crystal & space group & system & theory & remark & result & measured \\
\hline
hexagonal Re1 Si1 Ta1 & P$\bar{6}$2m & - & BEEF-vdW & - & ΔH$_f$ -0.47 eV atom⁻¹ & - \\
PdAuAg & I4mm & - & SevenNet-l3i5 (machine-learned potential) & - & ΔH$_f$ -0.06 eV atom⁻¹ & - \\
CuPt-ordered In2AsSb & R3m & - & r2SCAN meta-GGA & without LO-TO splitting & maximum zone-center phonon frequency (no LO-TO splitting) 204 cm⁻¹ & - \\
orthorhombic Ag1 W3 & Immm & - & PET-OMat-S (machine-learned potential) & - & atomic volume 16.5 A^3/atom & - \\
cubic Ca1 La1 Zn2 & Fm$\bar{3}$m & - & DFT (PBEsol) & - & atomic volume 24.4 A^3/atom & - \\
hexagonal Cl5 I1 Rb6 & P$\bar{6}$2m & - & HSE06 hybrid DFT & - & calculated energy band gap 5.35 eV & - \\
trigonal Ir1 Ru1 Se6 Sr1 & P312 & - & r2SCAN meta-GGA & - & C$_{33}$ 55.95 GPa; C$_{44}$ 31.26 GPa; Poisson's ratio (Hill) 0.334; longitudinal wave speed c$_L$ in a polycrystal 3.849 km s⁻¹; transverse elastic wave velocity in the polycrystal 1.924 km s⁻¹; Debye temperature from elastic constants 224.7 K & - \\
cubic Mo1 Rh1 Ta1 V1 & F$\bar{4}$3m & - & r2SCAN meta-GGA & - & mass density 11.86 g/cm^3; nearest-neighbor distance averaged over all atoms 2.696 Å; lattice parameter a 6.225 Å; ⟨d$_{NN}$⟩ (Rh site, 8-fold coordination) 2.696 Å & - \\
tetragonal Fe3 Ni2 & I4/mmm & - & r2SCAN meta-GGA & - & net magnetic moment μ 1.96 μ_B/atom & Fe0.6Ni0.4 (alloy, Fm-3m): saturation moment per atom = 1.82 μB \\
rhombohedral Al1 In1 Te3 & R32 & - & PET-OMAD-S (machine-learned potential) & - & C$_{44}$ 9.94 GPa; Poisson's ratio (Hill) 0.378; longitudinal wave speed c$_L$ in a polycrystal 3.447 km s⁻¹; transverse elastic wave velocity in the polycrystal 1.528 km s⁻¹; Debye temperature from elastic constants 166.9 K & - \\
orthorhombic Al4 Cu1 Pt1 Ta4 & Amm2 & - & HSE06 hybrid DFT & - & bulk elastic modulus 174 GPa & - \\
rhombohedral Fe1 Lu2 O6 Zn1 & R$\bar{3}$ & - & DFT (PBEsol) & - & density of states within about 0.2 eV of the Fermi energy 0.536 states/eV per atom; spin polarisation near the Fermi level -100 %; polycrystalline shear modulus in the Voigt-Reuss-Hill approximation 48.85 GPa; Young's modulus (Voigt–Reuss–Hill average) 131.7 GPa; C$_{11}$ 284.8 GPa; C$_{12}$ 157.2 GPa & - \\
cubic Ag1 Cu1 Sn1 Ti1 & F$\bar{4}$3m & - & SCAN & - & atomic volume 16.6 A^3/atom & - \\
YNiHgGe2 & I-4m2 & +0.75% biaxial strain in the (001) plane & HSE06 hybrid DFT & - & density of states within about 0.2 eV of the Fermi energy 0.190 states/eV per atom; total energy per atom referenced to zero strain 1.083 meV per atom; mean in-plane normal stress in the tension-positive convention 1.142 GPa & - \\
ZnIr2Ga & Fm-3m & - & rev-vdW-DF2 & without LO-TO splitting & maximum zone-center phonon frequency (no LO-TO splitting) 220 cm⁻¹ & - \\
orthorhombic Hg1 Mg7 O8 & Pmmm & - & DFT (PBEsol) & without LO-TO splitting & maximum zone-center phonon frequency (no LO-TO splitting) 612 cm⁻¹ & - \\
trigonal Fe1 Pd1 Re1 & P3m1 & at the lattice parameters of ReFeNi & DFT (PBEsol) & - & density of states within about 0.2 eV of the Fermi energy 0.890 states/eV per atom; Fermi velocity averaged over the Fermi surface 4.118 10⁵ m/s & - \\
rhombohedral Ge1 Ni1 O6 Y2 & R$\bar{3}$ & - & HSE06 hybrid DFT & - & atomic volume 10.9 A^3/atom & - \\
tetragonal Ge1 Mn4 Pd4 & I4/mmm & - & r2SCAN meta-GGA & not the ground state & lowest zone-centre optic mode frequency (negative when imaginary) 82.22 cm⁻¹ & - \\
tetragonal Ba3 In2 O6 & I4/mmm & under uniaxial strain of +2% in the [110] direction & DFT (PBEsol) & without LO-TO splitting & maximum zone-center phonon frequency (no LO-TO splitting) 566 cm⁻¹ & - \\
CdI2-type silicon(IV) sulfide & - & under uniaxial strain of +0.5% in the [11$\bar{2}$0] direction & HSE06+D3(BJ) & - & calculated energy band gap 2.19 eV & - \\
tetragonal Al2 Au4 Bi1 Sb2 Sn3 & I$\bar{4}$2m & - & optB86b-vdW & doubtful: it includes the strain energy of another functional's geometry & ΔH$_f$ -0.08 eV atom⁻¹ & - \\
tetragonal Ni2 Rh1 Ta1 & P4/mmm & - & r2SCAN meta-GGA & - & density of states within about 0.2 eV of the Fermi energy 0.261 states/eV per atom; Fermi velocity averaged over the Fermi surface 3.020 10⁵ m/s; direction-averaged Drude plasma frequency 2.862 eV; Drude ħω_p (ab-plane component) 2.851 eV; free-carrier plasma energy in the c direction 2.885 eV; directionally averaged resistivity–mean free path product 36.75 10⁻¹⁶ Ω m² & - \\
tetragonal Ag1 Cu1 Hf2 & P4/mmm & - & PET-OMAD-S (machine-learned potential) & - & bulk elastic modulus 118 GPa & - \\
cubic Bi1 Pt1 Sc1 & F$\bar{4}$3m & - & r2SCAN meta-GGA & - & bulk elastic modulus 109 GPa & - \\
orthorhombic barium metaniobate & Pbam & - & N12 & - & lowest zone-centre optic mode frequency (negative when imaginary) -30.09 cm⁻¹ & - \\
cubic C6 K2 N6 Os1 Zn1 & Fm$\bar{3}$m & - & DD-r2SCANH & - & calculated minimum direct band gap 6.681 eV; median energy of optical transitions 10.71 eV & - \\
monoclinic Se2 Te2 Ti1 Zr1 & P2/m & - & rev-vdW-DF2 & - & atomic volume 26.8 A^3/atom & - \\
MgAl2Se4 & I422 & - & rSCAN & doubtful: it includes the strain energy of another functional's geometry & ΔH$_f$ -0.99 eV atom⁻¹ & - \\
orthorhombic rubidium bisulfide & Cmcm & - & r2SCANh & - & calculated minimum direct band gap 4.170 eV & - \\
rhombohedral Cd1 Pb2 Sn1 Te4 & R3m & - & DFT (PBEsol) & - & C$_{44}$ 22.87 GPa; Poisson's ratio (Hill) 0.323; longitudinal wave speed c$_L$ in a polycrystal 3.096 km s⁻¹; transverse elastic wave velocity in the polycrystal 1.584 km s⁻¹; Debye temperature from elastic constants 168.0 K & - \\
tetragonal As1 La2 Nb1 O8 & I$\bar{4}$m2 & - & DFT (PBEsol) & - & calculated energy band gap 4.25 eV & - \\